Task: estimate the vdW-DF-cx result for the (100) surface of LaY2In (space group I-4m2) (9.5 Å film).
Answer: vacuum work function 2.26 eV

Q: What does DFT (PBEsol) give for the (100) face of Ce-Pd-Pb compound Ce2Pd2Pb (space group P4/mbm) (11.7 Å film)?
A: The vacuum work function is 2.88 eV.

Task: estimate the optPBE-vdW result for the (100) surface of CaRhCoP2 (space group I-4m2) (3.9 Å film).
Answer: vacuum work function 4.10 eV

Task: estimate the DFT (PBEsol) result for the (100) face of Co-Ni-Cu compound CoNi4Cu5 (space group C2/m) (18.6 Å film).
Answer: vacuum work function 4.58 eV

Q: What does DFT (r2SCAN) give for the (101) face of Sr-Cu-Sn compound SrCu4Sn2 (space group I4/mcm) (14.0 Å film)?
A: The vacuum work function is 3.83 eV.

Q: What does DFT (PBEsol) give for the (100) face of strontium palladium copper germanide SrPdCuGe2 (space group I-4m2) (8.6 Å film)?
A: The vacuum work function is 3.96 eV.

Q: What does SG4 give for the (11-20) face of Pt-Ni-Al compound PtNi3Al6 (space group P3m1) (8.1 Å film)?
A: The vacuum work function is 4.66 eV.

Task: estimate the hybrid DFT (HSE06) result for the (110) face of Co-Pt-Cu compound Co3Pt4Cu (space group P4/mmm) (3.8 Å film) (remark: doubtful: the cells may be in different spin or electronic states, so their differences needn't come from the stated change).
Answer: vacuum work function 5.04 eV

Task: estimate the DFT (PBEsol) result for the (001) surface of WPd12 (space group Im-3) (11.0 Å film).
Answer: vacuum work function 5.07 eV

Q: What does N12 give for the (010) surface of Zr4BTe4 (space group C2/m) (7.5 Å film)?
A: The vacuum work function is 3.77 eV.

Q: What does DFT (PBEsol) give for the (10-10) face of Mg-Au-Ga compound MgAu2Ga (space group P6_3/mmc) (11.4 Å film)?
A: The vacuum work function is 4.26 eV.

Task: estimate the vdW-DF3-opt2 result for the (110) face of Nb-Ru-Rh-Al compound NbRuRhAl (space group P4mm) (8.5 Å film).
Answer: vacuum work function 4.62 eV

Task: estimate the hybrid DFT (HSE06) result for the (100) face of Zr-Rh-In compound Zr2Rh2In (space group P4/mbm) (11.2 Å film).
Answer: vacuum work function 3.54 eV

Q: What does hybrid DFT (HSE06) give for the (0001) face of Sc-Pd-In compound ScPd2In2 (space group P-3m1) (10.9 Å film)?
A: The vacuum work function is 3.99 eV.

Task: estimate the hybrid DFT (HSE06) result for L12 TaCo3 (311) (5.4 Å film) (remark: doubtful).
Answer: vacuum work function 4.28 eV

Task: estimate the OFR2 result for the (100) face of zirconium nickel silicide ZrNi2Si2 (space group P4/nmm) (5.7 Å film).
Answer: vacuum work function 4.47 eV

Q: What does hybrid DFT (HSE06) give for Ge2C (110) (space group I4_1/amd) (3.7 Å film)?
A: The vacuum work function is 4.87 eV.

Task: estimate the vdW-DF3-opt2 result for the (100) surface of WTi3Mo2C6 (space group C2/m) (4.6 Å film).
Answer: vacuum work function 4.42 eV

Task: estimate the rev-vdW-DF2 result for the (110) face of Sc-Ru-Cu compound Sc8RuCu2 (space group C2/m) (4.5 Å film).
Answer: vacuum work function 3.08 eV

Task: estimate the TASK result for BSi2As (110) (space group I-42d) (9.0 Å film).
Answer: vacuum work function 4.52 eV

Task: estimate the BLYP result for the (001) face of scandium palladium phosphide ScPdP (space group Pnma) (14.9 Å film).
Answer: vacuum work function 2.89 eV

Q: What does HSE12 give for the (001) face of Rh-Ga compound RhGa4 (space group P-42_1c) (13.0 Å film)?
A: The vacuum work function is 4.56 eV.

Q: What does hybrid DFT (HSE06) give for the (110) face of barium palladium germanide BaPdGe (space group P2_13) (14.3 Å film)?
A: The vacuum work function is 2.33 eV.

Task: estimate the r²SCAN+SOC result for the (110) face of Rh-Pt compound Rh2Pt (space group I4/mmm) (9.5 Å film).
Answer: vacuum work function 5.29 eV